Computed values

| Crystal | Symmetry | Functional | Highest longitudinal-optic (LO) polar mode frequency [cm-1] |
|---|---|---|---|
| monoclinic VO₂ (vanadium(IV) oxide) | C2/c, no. 15 | r2SCAN+U and HSE06 | 875 |
| cubic ordered In₀.₇₅Al₀.₂₅As | P4̄3m, no. 215 | r2SCAN and r2SCAN+rVV10 | 344 |
| rhombohedral Zn₂CaTeO₆ | R3, no. 146 | r2SCAN | 733 |
| monoclinic SnSbF₅ | Cc, no. 9 | r2SCAN | 615 |
| trigonal CsNO₂ (caesium nitrite) | P3₁21, no. 152 | r2SCAN | 1350 |
| Co2PdRhO6 | R3 | r2SCAN+U and HSE06 | 638 |
| tetragonal AgRbO | I4/mmm, no. 139 | r2SCAN | 542 |
| triclinic Sr(HSeO₃)₂ (strontium hydrogen selenite) | P1̄, no. 2 | r2SCAN and r2SCAN+rVV10 | 3318 |
| Na2SrP4O12 | P4/nbm | r2SCAN | 1349 |
| rhombohedral V₂Mg₂BaO₈ | R3̄, no. 148 | r2SCAN | 966 |
| orthorhombic Ba₃BPS₇ | Pnma, no. 62 | r2SCAN and r2SCAN+rVV10 | 870 |
| tetragonal Ca₂GeB₂O₇ | P4̄2₁m, no. 113 | r2SCAN | 1308 |
| triclinic ordered Hf₀.₇₅Zr₀.₂₅O₂ | P1, no. 1 | r2SCAN | 790 |
| rhombohedral LaMo₃B₄O₁₂ | R32, no. 155 | r2SCAN+U and HSE06 | 1428 |
| monoclinic HfNF | P2₁/c, no. 14 | r2SCAN | 854 |
| rhombohedral Al₃NaCs₂F₁₂ | R3̄m, no. 166 | r2SCAN | 776 |